gaseous Fe(CO)3(thf)⁺, quartet, cation of: tricarbonyl(tetrahydrofuran)iron | ωB97X-D3(BJ) (remark: a ground state's spin is unsure) | Fe Hirshfeld charge 0.18 e | Hirshfeld partial charge on each coordinated CO 0.16 e | Hirshfeld charge on the oxolane ligand 0.34 e | Hirshfeld Nα − Nβ for the Fe atom 2.79 | net spin population on each carbon monoxide ligand by Hirshfeld partitioning 0.04 | Hirshfeld spin population on the tetrahydrofuran ligand 0.07
wurtzite AlN [P63mc], Ga on Al's site next to Zn on Al's site, charge +1, spin 1, about Cs symmetry, nucleus: Al with 4 N at 1.87 to 1.90 Å, 3.75 Å from the atom with the most spin, mean of 2 alike | DD-PBE0 on HSE06 geometries | aluminum-27 nuclear quadrupole coupling eQV_zz/h 3.85 MHz | Voronoi spin population of the atom -0.001 electrons
Mo3Al [#223], palladium diffusion via vacancies, substituting for Mo, as a complex with a vacant Mo site | r2SCAN (remark: not checked against measurements) | solute–vacancy binding energy (positive = attractive) 1.00 eV
gas-phase formation of WH3F3 and SiH3F from WH2F4 and SiH4 via ligand exchange | r2SCAN-D4//ωB97X-D3(BJ) (remark: not checked against measurements) | enthalpy of reaction at 298 K -17.4 kJ/mol
conversion of SiF3(Ge(SiH3)3) and H2O into SiF3(OH) and GeH(SiH3)3 in water, non-ionized species at 1 mol·L⁻¹ in pure water, solvent not modeled explicitly | r2SCAN-D4/SMD//B3LYP-D4 (remark: checked against only a few measurements) | free-energy change ΔG from reactants to products at 25 °C -94.8 kJ/mol
zinc-blende gallium(III) arsenide, Ti_i, charge +2, spin 1, about C3v symmetry, nucleus: Ga with 4 As at 2.44 to 2.46 Å, 6.21 Å from the atom with the most spin, mean of 3 alike | r2SCAN on HSE06 geometries | Voronoi spin population of the atom 0.001 electrons
B1 magnesia, Ga_Mg-Ti_Mg pair, charge -1, spin 1, about C2v symmetry, nucleus: O with 5 Mg at 2.05 to 2.15 Å and 1 Ga at 2.18 Å, 4.56 Å from the atom with the most spin, mean of 2 alike | r2SCAN on HSE06 geometries (remark: in a test radical the isotropic part was over 25% off the all-electron value) | Fermi contact hyperfine coupling a_iso of ¹⁷O 7.76 MHz | ¹⁷O dipolar hyperfine coupling T (A∥ = a_iso + 2T) 0.74 MHz
β-gallium(III) oxide [#12], C_O-Ge_Ga pair, charge 0, spin 1/2, on the Ga site with 4 O at a mean 1.84 Å and the O site with 3 Ga at a mean 1.87 Å, about C1 symmetry, nucleus: O with 1 Ge at 1.79 Å and 2 Ga at 1.98 to 2.03 Å, 2.97 Å from the atom with the most spin | DD-PBE0 on HSE06 geometries | Fermi contact hyperfine coupling a_iso of ¹⁷O -8.09 MHz | ¹⁷O dipolar hyperfine coupling T (A∥ = a_iso + 2T) -3.29 MHz | Voronoi spin population of the atom 0.018 electrons